Computed values

P42/nmc ZrO2(101) on Fm-3m Rh(111)
functional: r²SCAN+rVV10
remark: it rests on a soft mode; an idealized interface; this method failed its lab check
inverse interface capacitance with relaxed ions: 0.4 m²/F
added equivalent oxide thickness with relaxed ions: 0.1 Å

P42/nmc ZrO2(100), distorted by relaxation, on Fm-3m CoSi2(110), which rearranged
functional: r²SCAN+rVV10
remark: it rests on a soft mode; an idealized interface; this method failed its lab check
inverse interface capacitance with relaxed ions: 0.9 m²/F
added equivalent oxide thickness with relaxed ions: 0.3 Å

P21 HfZrO4(10-2) on monolayer WSe2
functional: r²SCAN+rVV10
remark: an idealized interface; this method failed its lab check
inverse interface capacitance with relaxed ions: 7.0 m²/F
added equivalent oxide thickness with relaxed ions: 2.4 Å

cubic SrF2(111) grown on single-layer HfS2
functional: r²SCAN+rVV10
remark: an idealized interface; this method failed its lab check
inverse interface capacitance with relaxed ions: 6.2 m²/F
added equivalent oxide thickness with relaxed ions: 2.1 Å

trigonal La2O3(0001) grown on tetragonal Mo2N(101)
functional: r²SCAN+rVV10
remark: an idealized interface; this method failed its lab check
inverse interface capacitance with relaxed ions: 0.0 m²/F
added equivalent oxide thickness with relaxed ions: 0.0 Å

hexagonal AlN(10-10) grown on body-centered cubic Mo(110)
functional: r²SCAN+rVV10
remark: an idealized interface; this method failed its lab check
inverse interface capacitance with relaxed ions: -1.2 m²/F
added equivalent oxide thickness with relaxed ions: -0.4 Å

cubic ZrO2(111) (distorted by relaxation) grown on face-centered cubic Pt(111), which rearranged
functional: r²SCAN+rVV10
remark: it rests on a soft mode; an idealized interface; this method failed its lab check
inverse interface capacitance with relaxed ions: 0.8 m²/F
added equivalent oxide thickness with relaxed ions: 0.3 Å

epitaxial SrHfO3 grown on Ge(100), with 6 added O atoms
functional: r²SCAN+rVV10
remark: an idealized interface; not checked against measurements
inverse interface capacitance with relaxed ions: 5.7 m²/F
added equivalent oxide thickness with relaxed ions: 2.0 Å

cubic SrF2(111) grown on hexagonal Co(0001)
functional: r²SCAN+rVV10
remark: an idealized interface; this method failed its lab check
inverse interface capacitance with relaxed ions: -0.3 m²/F
added equivalent oxide thickness with relaxed ions: -0.1 Å

cubic HfO2(110) (distorted by relaxation) grown on face-centered cubic Pt(110), which rearranged
functional: r²SCAN+rVV10
remark: it rests on a soft mode; an idealized interface; this method failed its lab check
inverse interface capacitance with relaxed ions: -0.5 m²/F
added equivalent oxide thickness with relaxed ions: -0.2 Å

P41212 SiO2(101) on P-6m2 WN(0001)
functional: r²SCAN+rVV10
remark: an idealized interface; this method failed its lab check
inverse interface capacitance with relaxed ions: -1.4 m²/F
added equivalent oxide thickness with relaxed ions: -0.5 Å

Pm-3m LaAlO3(110) on I4/mmm WSi2(001), which rearranged
functional: r²SCAN+rVV10
remark: an idealized interface; this method failed its lab check
inverse interface capacitance with relaxed ions: 1.2 m²/F
added equivalent oxide thickness with relaxed ions: 0.4 Å

polar orthorhombic ZrO2(210) grown on α-Al(111)
functional: r²SCAN+rVV10
remark: an idealized interface; this method failed its lab check
inverse interface capacitance with relaxed ions: 0.2 m²/F
added equivalent oxide thickness with relaxed ions: 0.1 Å

TiO2(101) (P42/mnm) grown on face-centered cubic Pt(111), which rearranged
functional: r²SCAN+rVV10
remark: it rests on a soft mode; an idealized interface; this method failed its lab check
inverse interface capacitance with relaxed ions: 0.1 m²/F
added equivalent oxide thickness with relaxed ions: 0.1 Å

Pnma YAlO3(001) on Fm-3m Rh(110)
functional: r²SCAN+rVV10
remark: an idealized interface; this method failed its lab check
inverse interface capacitance with relaxed ions: -0.7 m²/F
added equivalent oxide thickness with relaxed ions: -0.2 Å

rhombohedral LaAlO3(10-14) (distorted by relaxation) grown on α-W(110)
functional: r²SCAN+rVV10
remark: an idealized interface; this method failed its lab check
inverse interface capacitance with relaxed ions: 0.8 m²/F
added equivalent oxide thickness with relaxed ions: 0.3 Å

Fm-3m CaF2(110) on Pnma SrRuO3(100)
functional: r²SCAN+rVV10
remark: an idealized interface; this method failed its lab check
inverse interface capacitance with relaxed ions: 3.4 m²/F
added equivalent oxide thickness with relaxed ions: 1.2 Å

Pnma LaScO3(100) on Im-3m W(110)
functional: r²SCAN+rVV10
remark: an idealized interface; this method failed its lab check
inverse interface capacitance with relaxed ions: -0.4 m²/F
added equivalent oxide thickness with relaxed ions: -0.1 Å

Fm-3m MgO(100) on Fm-3m TiC(100)
functional: r²SCAN+rVV10
remark: an idealized interface; this method failed its lab check
inverse interface capacitance with relaxed ions: 0.2 m²/F
added equivalent oxide thickness with relaxed ions: 0.1 Å

trigonal Si3N4(10-10) grown on CaF2-type NiSi2(110), which rearranged
functional: r²SCAN+rVV10
remark: an idealized interface; this method failed its lab check
inverse interface capacitance with relaxed ions: 0.3 m²/F
added equivalent oxide thickness with relaxed ions: 0.1 Å

Pnma SrZrO3(010) on Fm-3m Au(100)
functional: r²SCAN+rVV10
remark: it rests on a soft mode; an idealized interface; this method failed its lab check
inverse interface capacitance with relaxed ions: 0.0 m²/F
added equivalent oxide thickness with relaxed ions: 0.0 Å

Pnma YF3(010) on Fm-3m Cu(110)
functional: r²SCAN+rVV10
remark: an idealized interface; this method failed its lab check
inverse interface capacitance with relaxed ions: 1.2 m²/F
added equivalent oxide thickness with relaxed ions: 0.4 Å

monoclinic ScAl3N4(010) grown on hexagonal Ru(10-11)
functional: r²SCAN+rVV10
remark: an idealized interface; this method failed its lab check
inverse interface capacitance with relaxed ions: -1.1 m²/F
added equivalent oxide thickness with relaxed ions: -0.4 Å

SiO2(100) (I-42d) grown on tetragonal TiAl(101)
functional: r²SCAN+rVV10
remark: an idealized interface; this method failed its lab check
inverse interface capacitance with relaxed ions: -2.4 m²/F
added equivalent oxide thickness with relaxed ions: -0.8 Å